Simulation summary

Compound & Space group & System & Functional & VBM depth below vacuum [eV] \\
\hline
KNO$_3$ (100) & Pmmn & - & r2SCAN+rVV10 & 5.8 \\
ordered GaSe$_{0.5}$S$_{0.5}$ (010) & Pmn2$_1$ & - & r2SCAN+rVV10 & 6.3 \\
Cs2TaVN4 & F-43m & (110) surface & r2SCAN meta-GGA & 2.8 \\
SrBeF$_4$ (001) & P2$_1$/c & - & r2SCAN meta-GGA & 9.0 \\
In$_4$Se$_3$ (010) & Pnnm & - & r2SCAN+rVV10 & 5.1 \\
Y$_4$Ga$_2$O$_9$ (20$\bar{1}$) & P2$_1$/c & - & r2SCAN meta-GGA & 5.5 \\
CuMg$_3$AlTe$_5$ (011) & C222 & - & r2SCAN+rVV10 & 5.3 \\
KBiO$_3$ (0001) & R$\bar{3}$ & - & r2SCAN meta-GGA & 4.7 \\